Computed values

According to HSE06 on r2SCAN geometries, a Ga atom (bonded to 5 O; 3.87 Å from the defect) at an O vacancy (charge 0; the missing O was bonded to 1 In, 1 Ga and 1 Zn; nearest metals In at 1.6 Å, Ga at 1.7 Å, Zn at 2.2 Å, Zn at 3.0 Å and Ga at 3.6 Å) in InGaZnO4 with an amorphous structure (remark: such values missed their lab check; a learned potential made the glass) has a ⁷¹Ga C_Q of -16.2 MHz.